Simulation summary

Sc2InN3 (space group Immm), (010) surface, 4.6 Å film
functional: r2SCAN
IP: 4.20 eV

Ga2AlP3 (space group No. 44), (100) surface, 3.9 Å thick
functional: LDA
IP: 5.92 eV

In2GaP2As (space group Imm2), (010) surface, 12.2 Å film
functional: LDA
IP: 5.13 eV

CaH4CdO4 (space group No. 10), 2D form, 3 layers thick
functional: HSE06@PBE
IP: 5.89 eV

PtSSe, 2D form
functional: PBE
remark: doubtful
IP: 6.31 eV

SnS (space group No. 62), (010) surface, 8.1 Å thick
functional: PBE
IP: 5.14 eV
experiment: SnS (Pnma): ionisation energy = 4.71 eV (single crystal, 300 K, XPS)

SnO2 (space group No. 137), (100) surface, 10.8 Å thick
functional: HSE06
IP: 7.66 eV
experiment: SnO2 (P42/mnm): ionisation energy = 8.6 eV

Ca4PAsI2 (space group No. 12), (010) surface, 6.5 Å thick
functional: HSE06@PBE
IP: 3.89 eV

In6Se3Te2S (space group Cm), sheet, 2 layers
functional: r2SCAN+D4
remark: doubtful
IP: 5.53 eV

cubic BP, (110) surface, 8.0 Å thick
functional: PBE
IP: 5.68 eV

tetragonal BiOCl (space group P4/nmm), sheet, 2 layers
functional: revTPSS
IP: 7.51 eV

ordered In0.5Ga0.5Sb, (11-20) slab, thickness ≈ 9 Å
functional: PBE
IP: 4.76 eV

Bi2Te3 (space group No. 166), 2D form, 1-layer slab
functional: r2SCAN
IP: 5.58 eV
experiment: Bi2Te3 (R-3m): ionisation energy = 5.3 eV (photoemission threshold)

corundum-type Ga2O3, (0001) surface, 4.5 Å thick
functional: rSCAN
IP: 6.56 eV

TlInI2, 2D form
functional: PBE
remark: doubtful
IP: 4.94 eV

GeSb2Se4 (space group R3m), sheet, 1 layer
functional: WC
remark: doubtful
IP: 4.89 eV

ordered AlSe0.5S0.5, 2D form
functional: RPBE
remark: doubtful
IP: 6.00 eV

low cristobalite (SiO2), (001) surface, 8.9 Å thick
functional: WC
IP: 7.88 eV
experiment: SiO2 (amorphous): ionisation energy = 9.4 eV

Sc2BiSbSe4Te2 (space group No. 8), 2D form, 1-layer slab
functional: LAK
remark: doubtful
IP: 4.55 eV

NaCl-type LiBr, (001) surface, 10.8 Å thick
functional: revPBE+D3(BJ)
IP: 6.80 eV

GaS (space group No. 187), 2D form, 2 layers thick
functional: LDA
IP: 5.96 eV
experiment: GaS (P63/mmc): ionisation energy = 6.5 eV

MoWS4 (space group Cm), sheet, 2 layers
functional: LDA
remark: doubtful
IP: 5.51 eV

w-BN, (11-20) surface, 10.2 Å thick
functional: PBE
IP: 6.71 eV

WSeTe (space group No. 186), 2D form, 2 layers thick
functional: PBE
remark: doubtful
IP: 5.21 eV

Li2TaSbO6 (space group No. 148), (11-20) surface, 7.8 Å thick
functional: PW91
IP: 7.23 eV

cubic diamond (C), (111) surface, film thickness: 12.3 Å, termination: H
functional: PW91
IP: 3.62 eV

In2Ga2P3Bi (space group Cm), (010) surface, 8.2 Å film
functional: LDA
IP: 4.96 eV

ordered GaTe0.5Se0.5 (space group No. 164), 2D form, 2 layers thick
functional: PBE+D4
IP: 5.31 eV

tetradymite-type Bi2Te2Se (space group R-3m), sheet, 2 layers
functional: PBE+D3(BJ)
IP: 5.08 eV

ordered CdS0.6Se0.2Te0.2 (space group No. 160), (11-20) surface, 4.2 Å thick
functional: PBEsol
IP: 5.75 eV

SnO, 2D form
functional: PBE+D3(BJ)
IP: 5.43 eV

PbS, (110) film, about 8 Å thick, with Ge for the outermost Pb
functional: LDA
IP: 5.53 eV